Computed values

| Formula | System | Functional | Remark | Result |
|---|---|---|---|---|
| α-cristobalite SiO2(101) with 4.9 Si-CH3 per nm² | surface C atom (bonded to 3 H, and to O of the adsorbate; 3.1 Å above the adsorbate-free surface's top heavy atom) beside reacted RuO4 (turned into CH3O4Ru (with CH3 from the slab, on Si)), coverage 0.61 per nm² | r2SCAN on r2SCAN+rVV10 geometries | other products may be lower | atoms-in-molecules (AIM) charge on C in the ground state 0.47 e; Bader charge on core-ionised C, counting the hole's positive charge -0.59 e |
| surface-hydroxylated m-HfO$_{2}$(-111) (2.3 OH_t and 2.3 OH_br per nm²) | C atom (in C16H41HfN4; bonded to 2 H, N and C; C-N 1.47 Å, C-C 1.52 Å; one of 5 alike) of reacted Hf(NEt2)4 (turned into C16H41HfN4 (with H from the slab, on O)), coverage 0.57 per nm² | r2SCAN on r2SCAN+rVV10 geometries | other products may be lower | atoms-in-molecules (AIM) charge on C in the ground state 0.37 e; Bader charge on core-ionised C, counting the hole's positive charge -0.72 e; increase in the adsorbate's Bader electron population with the core hole (an overestimate of the charge transfer) 0.11; spread of initial-state C 1s binding-energy shifts over like sites (maximum minus minimum) 0.19 eV |